Within DFT-r2SCAN, Y₆Co₄AgAu [I4/mmm] is found to have a net magnetization of 0.25 Bohr magnetons per atom.

Within rev-vdW-DF2, Sn₂ZnCdTe₄ [P3m1] (-1% biaxial strain in the (0001) plane) is found to have an energy relative to the unstrained structure of 1.348 meV/atom and an average in-plane stress (tensile positive) of -0.567 GPa.

Within DFT-PBEsol, Ca2PdAu3Al2 [P3m1] is found to have a minimum optical phonon frequency ω_min at the Γ point (imaginary modes negative) of 56.02 cm⁻¹.

CrIr₇ [Fm3̄m] (-1.5% biaxial strain in the (111) plane) was studied in DFT-HSE06, where its mean atomic volume equals 13.6 A^3/atom.

Cs₅AuO₂Se [P4/mmm] was studied in DFT-PBEsol, where its mean atomic volume equals 36.3 A^3/atom.

Within DFT-r2SCAN, MgZnBiSbN₄ [Pc] (+2% biaxial strain in the (001) plane, other dimensions held) is found to have an absorption edge at α = 10 μm⁻¹ of 1.895 eV, a spectral reflectance at 589 nm of 37.77 %, a refractive index at 589 nm of 3.619, a k at 589 nm of 1.388, a refractive index at 193 nm of 2.103 and a k at 193 nm of 1.458.

Within PBEsol+DMFT, Nb6CoRh [Pm-3] is found to have a max. long-lived d moment (PM state) of 0.328 Bohr magnetons, a largest equal-time local magnetic moment of any d shell of 1.735 Bohr magnetons and a mass enhancement m*/m of 1.244.

CoPt₂Ni₃Si₆ [P4mm] was studied in MACE-MPA-0 (machine-learned potential), where its bulk modulus K equals 193 GPa.

Within DFT-r2SCAN, BaLa₄Y₄ [I4/mmm] is found to have a density of states N(E) averaged over approximately E_F ± 0.2 eV of 1.529 states/eV per atom, a G_Hill of 14.77 GPa, a Young's modulus (Voigt–Reuss–Hill average) of 37.24 GPa, an elastic stiffness constant C11 of 50.34 GPa, an elastic stiffness constant C12 of 5.82 GPa and an elastic stiffness constant C13 of 21.06 GPa.

D023 Pd₃In (+1.5% uniaxial strain along [001]) was studied in PET-OMat-S (machine-learned potential), where its energy relative to the unstrained structure equals 0.721 meV/atom and its stress along the uniaxial loading direction (positive for tension) equals 0.957 GPa.

Within PET-OMat-S (machine-learned potential), Cu₂InGaTe₄ [I4̄2m] is found to have a mean atomic volume of 29.6 A^3/atom.

Ba₃V₂O₈ [R3̄m] (+2% biaxial strain in the (0001) plane) was studied in evGW@r2SCAN, where its calculated VBM–CBM gap equals 7.18 eV. In the lab, unstrained Ba3V2O8 (rhombohedral, R-3m) shows an optical gap of 4.0 eV (fundamental absorption boundary, optical absorption).

Within DFT-r2SCAN, Mg₂Au₅P₂ [P4/mmm] is found to have a density of states N(E) averaged over approximately E_F ± 0.2 eV of 0.234 states/eV per atom.

Au₃Pd [I4/mmm] (on the lattice of Au3Cu) was studied in DFT (LDA), where its calculated VBM–CBM gap equals 0.00 eV.

Within DFT-r2SCAN, Ga₃AlNBi₃ [Pmm2] is found to have a calculated density of 7.238 g/cm^3, an average distance from each atom to its closest neighbor of 2.483 Å, a lattice parameter along the a axis of 3.381 Å, a b of 4.466 Å, a c-axis lattice parameter of 13.32 Å and an average distance from the N site to its 4 nearest neighbors of 2.068 Å.

RuFe₃Al₄ [P4/mmm] was studied in PBEsol+SOC, where its density of states N(E) averaged over approximately E_F ± 0.2 eV equals 1.005 states/eV per atom, its maximum local spin moment equals 0.770 Bohr magnetons and its largest single-atom μ_orb (magnitude) equals 0.048 Bohr magnetons.

Within PET-OMat-S (machine-learned potential), Ta₇Fe [I4/mmm] is found to have a G_Hill of 47.87 GPa, a Young's modulus (Voigt–Reuss–Hill average) of 132.7 GPa, an elastic stiffness constant C11 of 255.3 GPa, an elastic stiffness constant C12 of 169.7 GPa, an elastic stiffness constant C13 of 156.8 GPa and an elastic stiffness constant C33 of 261.9 GPa.

Within DFT-HSE06, Si4AsN3O2 [P1] (P1 order with 46% unlike pairs) is found to have a calculated density of 3.224 g/cm^3 and an average distance from each atom to its closest neighbor of 1.729 Å.

Within DFT-HSE06, U₂NiZnSn₂ [P6̄m2] (+3% biaxial strain in the (0001) plane, other dimensions held) (remark: doubtful: the result may have an error that comes from the set-up or the analysis) is found to have a maximum local spin moment of 2.408 Bohr magnetons.

Within DFT-r2SCAN, Nb₃WMo₃ [Fmm2] (-2.25% uniaxial strain along [010]) is found to have a lattice parameter along the a axis of 3.218 Å, a b of 4.437 Å, a c-axis lattice parameter of 32.33 Å, a calculated density of 10.79 g/cm^3, an average distance from each atom to its closest neighbor of 2.736 Å and a min. Nb–1NN distance of 2.741 Å.

Within DFT-r2SCAN, Pt₄CoAl₅ [P4/mmm] (+1.5% shear strain between [001] and [100]) is found to have a density of states N(E) averaged over approximately E_F ± 0.2 eV of 0.310 states/eV per atom, a spin polarization ratio near the Fermi energy of 5.34 % and a maximum local spin moment of 1.049 Bohr magnetons.

Ti₂ScN [R3m] was studied in DFT-PBEsol, where its density of states N(E) averaged over approximately E_F ± 0.2 eV equals 0.980 states/eV per atom and its ⟨v_F⟩ equals 1.747 10⁵ m/s.

BaEuCu2Se2F2 [P4mm] (-1% biaxial strain in the (001) plane) was studied in PET-OMat-S (machine-learned potential), where its energy relative to the unstrained structure equals 0.918 meV/atom and its average in-plane stress (tensile positive) equals -0.764 GPa.

Within DFT-r2SCAN, ZnHg2S3 [Cc] is found to have a mean atomic volume of 23.7 A^3/atom.